First-principles data

Within PBEsol+DMFT, RuIrO₄ (Cmmm, orthorhombic) is found to have a largest local d moment surviving at long times in the paramagnet of 0.370 μB and a maximum short-time (τ = 0) d-shell moment of 1.507 μB.

A (0 0 1)-oriented surface of Ti₃Rh (Cmcm, orthorhombic) (13.1 Å thick) was studied in PBEsol+DMFT, where its largest local d moment surviving at long times in the paramagnet equals 0.336 μB, its maximum short-time (τ = 0) d-shell moment equals 1.729 μB and its m*/m_band equals 1.233.

RuIr₃ (P6₃/mmc, hexagonal) was studied in PBEsol+DMFT, where its largest local d moment surviving at long times in the paramagnet equals 0.117 μB and its maximum short-time (τ = 0) d-shell moment equals 1.575 μB.

Within PBEsol+DMFT, Cr9LiSi17 (C2) is found to have a largest local d moment surviving at long times in the paramagnet of 0.335 μB and a maximum short-time (τ = 0) d-shell moment of 1.879 μB.

Within PBEsol+DMFT, a (1 0 0)-oriented surface of MnFeSi₂ (P2₁, monoclinic) (13.3 Å thick) is found to have a largest local d moment surviving at long times in the paramagnet of 2.821 μB and a maximum short-time (τ = 0) d-shell moment of 3.106 μB.

TaNiGa (P6̄2m, hexagonal) was studied in PBEsol+DMFT, where its largest local d moment surviving at long times in the paramagnet equals 0.053 μB, its maximum short-time (τ = 0) d-shell moment equals 1.052 μB and its m*/m_band equals 1.115.

Within PBEsol+DMFT, a Mo dopant on a Zr site in Sc₂ZrN₃ (P3̄m1, trigonal) (1-in-4 replacement) is found to have a largest local d moment surviving at long times in the paramagnet of 0.499 μB and a maximum short-time (τ = 0) d-shell moment of 1.757 μB.

Within PBEsol+DMFT, a (1 1 0)-oriented surface of L10 CoNi (6.9 Å thick) is found to have a largest local d moment surviving at long times in the paramagnet of 1.634 μB and a maximum short-time (τ = 0) d-shell moment of 1.873 μB.

Within PBEsol+DMFT, the (110) surface of Ta2MnFe (Fm-3m) (4.3 Å film) is found to have a largest local d moment surviving at long times in the paramagnet of 1.167 μB, a maximum short-time (τ = 0) d-shell moment of 2.269 μB and a m*/m_band of 1.695.

gamma2-Mn5Al8 (R3m) was studied in PBEsol+DMFT, where its largest local d moment surviving at long times in the paramagnet equals 2.315 μB and its maximum short-time (τ = 0) d-shell moment equals 2.855 μB.

An As dopant on a Mo site in D019 MoCo₃ (1-in-6 replacement) was studied in PBEsol+DMFT, where its largest local d moment surviving at long times in the paramagnet equals 0.282 μB and its maximum short-time (τ = 0) d-shell moment equals 1.775 μB.

A (001) film of Fe2Pd6Ag (about 8 Å thick (on the ordered crystal's own axes), with Ni for the outermost Fe) was studied in PBEsol+DMFT, where its largest local d moment surviving at long times in the paramagnet equals 0.937 μB and its maximum short-time (τ = 0) d-shell moment equals 1.049 μB.

Within PBEsol+DMFT, CsCl-type RhIn is found to have a largest local d moment surviving at long times in the paramagnet of 0.095 μB and a maximum short-time (τ = 0) d-shell moment of 1.143 μB.

nickel orthovanadate (Ni₃V₂O₈) (Cmce, orthorhombic) was studied in PBEsol+DMFT, where its largest local d moment surviving at long times in the paramagnet equals 1.841 μB and its maximum short-time (τ = 0) d-shell moment equals 1.890 μB.

Within PBEsol+DMFT, the (10-11) surface of MnSn (P6/mmm) (7.4 Å film) is found to have a largest local d moment surviving at long times in the paramagnet of 3.729 μB and a maximum short-time (τ = 0) d-shell moment of 3.833 μB.

Within PBEsol+DMFT, WTiO4 (I41md) is found to have a largest local d moment surviving at long times in the paramagnet of 0.108 μB, a maximum short-time (τ = 0) d-shell moment of 1.224 μB and a m*/m_band of 1.057.